First-principles data

r²SCAN run on monoclinic In₅GaAsPSb₄ in #8, +1% uniaxial strain along [100] finished: lowest zone-center optical phonon frequency (negative if imaginary) = 34.36 1/cm
r²SCAN+D3(BJ) run on Hg2AsI2 in P-1, at 8 GPa finished: lowest zone-center optical phonon frequency (negative if imaginary) = 29.65 1/cm
r²SCAN run on HgZn3S3Te in R3m, +1.6% uniaxial strain along [1-100], other dimensions held finished: lowest zone-center optical phonon frequency (negative if imaginary) = 12.16 1/cm
PBEsol run on monoclinic Rb₄HClBr₂ in #10, -1% uniaxial strain along [001] finished: lowest zone-center optical phonon frequency (negative if imaginary) = 34.74 1/cm
MACE-MPA-0 (machine-learned potential) run on orthorhombic TaRuPtNi in #47 finished: lowest zone-center optical phonon frequency (negative if imaginary) = 98.22 1/cm
PBEsol run on tetragonal ZrGeSb in #129, +2% uniaxial strain along [001], other dimensions held finished: lowest zone-center optical phonon frequency (negative if imaginary) = 96.83 1/cm
r²SCAN run on monoclinic SrAsH in #11, +0.8% biaxial strain in the (010) plane finished: lowest zone-center optical phonon frequency (negative if imaginary) = 63.08 1/cm
r²SCAN run on BaSrCd2O2S2 in P3m1 finished: lowest zone-center optical phonon frequency (negative if imaginary) = 50.03 1/cm, direction-averaged optical dielectric constant = 4.508, n_avg (long-wavelength limit, mean over directions) = 2.123, birefringence (n_e − n_o) = -0.142
SOGGA run on tetragonal BaSiN₂ in #122 finished: lowest zone-center optical phonon frequency (negative if imaginary) = 82.05 1/cm
SevenNet-0 (machine-learned potential) run on rhombohedral In₅NP₄ in #160 finished: lowest zone-center optical phonon frequency (negative if imaginary) = 35.12 1/cm
PBEsol run on hexagonal YPd₂Al₃ in #191 finished: lowest zone-center optical phonon frequency (negative if imaginary) = 112.3 1/cm
PBEsol run on monoclinic CsRbScInO₄ in #10, on the lattice of CsRbTlInO4 finished: lowest zone-center optical phonon frequency (negative if imaginary) = -32.23 1/cm, direction-averaged optical dielectric constant = 4.448, n_avg (long-wavelength limit, mean over directions) = 2.109
r²SCAN run on orthorhombic InGaAsSb in #25, -3% uniaxial strain along [100] finished: lowest zone-center optical phonon frequency (negative if imaginary) = 33.66 1/cm
LDA run on cubic MgCuIn in #216 finished: lowest zone-center optical phonon frequency (negative if imaginary) = 161.5 1/cm
PBEsol run on rhombohedral InNiF₆ in #148, +1.5% uniaxial strain along [0001] (remark: doubtful) finished: lowest zone-center optical phonon frequency (negative if imaginary) = -76.43 1/cm
HSE06 run on Cd3Hg2S5 in R3m, -3% uniaxial strain along [0001] finished: lowest zone-center optical phonon frequency (negative if imaginary) = 22.96 1/cm
PET-MAD-S 1.6 (machine-learned potential) run on hexagonal NaCdAs in #187 finished: lowest zone-center optical phonon frequency (negative if imaginary) = 35.90 1/cm
PBEsol run on Rh2Ni2Mg3In in Fmmm, -1.5% biaxial strain in the (100) plane finished: lowest zone-center optical phonon frequency (negative if imaginary) = 58.02 1/cm
PET-OMat-S (machine-learned potential) run on orthorhombic Sn₂Ge₃SeTe₄ in #44 finished: lowest zone-center optical phonon frequency (negative if imaginary) = -64.00 1/cm
PBEsol run on BaSrBi10 in C2/m, +4.5% shear strain between [010] and [100] finished: lowest zone-center optical phonon frequency (negative if imaginary) = 17.62 1/cm
HSE06 run on NiCu2 in P-3m1, +1.5% uniaxial strain along [11-20] finished: lowest zone-center optical phonon frequency (negative if imaginary) = 97.71 1/cm
r²SCAN run on rhombohedral Mg₂Cd₃Se₃Te₂ in #160, -3.6% uniaxial strain along [0001], other dimensions held finished: lowest zone-center optical phonon frequency (negative if imaginary) = 20.37 1/cm
HSE06 run on GeSi3 in I-42d finished: lowest zone-center optical phonon frequency (negative if imaginary) = 122.3 1/cm
PBEsol run on rhombohedral Zn₅S₂Se₃ in #160 finished: lowest zone-center optical phonon frequency (negative if imaginary) = 39.18 1/cm, mean phonon thermal conductivity κ_ph at a temperature of 300 K = 13.62 W/mK, basal-plane (⊥ c) lattice thermal conductivity at T = 300 K = 14.89 W/mK, average lattice thermal conductivity of the isotopically pure crystal at 300 K = 14.17 W/mK